DFT results

r2SCAN+rVV10 gives face-centered cubic Au(100)/tetragonal Ba3In2O6(001) (remark: this method failed a lab check: work of separation) a work of interfacial separation of 0.858 J/m2.